First-principles data

Within DFT-r2SCAN, CrFe3 in R-3m (remark: not the ground state; doubtful) is found to have a near-Fermi-level density of states (DOS, window half-width ≈ 0.2 eV) of 1.024 states/eV per atom, a ⟨v$_{F}$⟩ of 2.689 10⁵ m/s, a degree of spin polarisation around E$_{F}$ of -26.18 % and a largest single-site spin moment (m$_{max}$) of 2.694 μ_B.

delta2-MoN was studied in DFT-r2SCAN, where its near-Fermi-level density of states (DOS, window half-width ≈ 0.2 eV) equals 0.441 states/eV per atom.

gray antimony (Sb) (ε$_{biax}$ = +0.75% in the (11-20) plane) was studied in DFT-PBEsol (remark: doubtful: the k-mesh, or the interpolation on it, may be too coarse), where its near-Fermi-level density of states (DOS, window half-width ≈ 0.2 eV) equals 0.071 states/eV per atom.

Within DFT (LDA), LaSbN$_{2}$Br$_{2}$ in Pmm2, #25 (remark: doubtful: the average over energy may be far from the value at the Fermi level itself, and can even change the other way) is found to have a near-Fermi-level density of states (DOS, window half-width ≈ 0.2 eV) of 0.247 states/eV per atom.

Within DFT-PBEsol, WGe$_{2}$ in I4/mmm, #139 is found to have a near-Fermi-level density of states (DOS, window half-width ≈ 0.2 eV) of 0.284 states/eV per atom and a ⟨v$_{F}$⟩ of 4.648 10⁵ m/s.

Within DFT-r2SCAN, NbTi$_{5}$C$_{2}$N$_{2}$ in C2, #5 (ε$_{biax}$ = +1% in the (001) plane) is found to have a near-Fermi-level density of states (DOS, window half-width ≈ 0.2 eV) of 0.590 states/eV per atom, an E$_{strained}$ − E$_{unstrained}$ of 3.313 meV atom⁻¹ and an average in-plane normal stress (+ tensile, − compressive) of 4.600 GPa.

1T-PtSe$_{2}$ in P-3m1, #164 (ε$_{biax}$ = -3% in the (0001) plane) was studied in vdW-DF-cx, where its near-Fermi-level density of states (DOS, window half-width ≈ 0.2 eV) equals 0.232 states/eV per atom, its ⟨v$_{F}$⟩ equals 4.111 10⁵ m/s, its E$_{strained}$ − E$_{unstrained}$ equals 21.14 meV atom⁻¹ and its average in-plane normal stress (+ tensile, − compressive) equals -5.531 GPa.

ordered W$_{0.5}$Mo$_{0.5}$Ge$_{0.5}$Si$_{1.5}$ in Cm, #8 (under uniaxial strain of +3% in the [100] direction) was studied in MS2, where its near-Fermi-level density of states (DOS, window half-width ≈ 0.2 eV) equals 0.138 states/eV per atom.